## chalcopyrite ZnSnP2 (I-42d), Sn vacancy
r2SCAN with HSE06 band edges results
remark: further charges may be stable
PL band width W(300 K) for electron capture by the +1 state: 0.34 eV